Simulation summary

NiHfGe2O7 in P1 was studied in r2SCAN meta-GGA, where its largest atomic magnetic moment equals 1.67 Bohr magnetons, its μ_0M_s equals 0.00 T and its energy gain of the FM state over the most stable alternative spin configuration equals -1 meV per magnetic atom.